Calculated properties

With PET-OMAD-S (machine-learned potential), we obtain for W$_2$TaB$_6$ [R$\bar{3}$m, #166] (remark: without LO-TO splitting) a top zone-centre optical mode of 883 cm-1. With r2SCAN, we obtain for ZnHfS2O [Cc] an avg. distance from O to its 4 NNs of 2.311 Å and an avg. distance from S to its 4 NNs of 2.580 Å. Calculations on ordered Sr$_{0.5}$Ca$_{0.5}$WO$_4$ [I$\bar{4}$, #82] with PBEsol yield a modulus of rigidity (Hill average) of 32.50 GPa, a Hill-averaged Young's modulus of 85.32 GPa, a C11 of 130.9 GPa, a C12 of 64.00 GPa and a C13 of 45.90 GPa. Calculations on AlGa$_2$N$_2$P [P3m1, #156] (+2% equibiaxial strain in (11$\bar{2}$0)) with mTASK yield a calculated energy gap of 0.00 eV.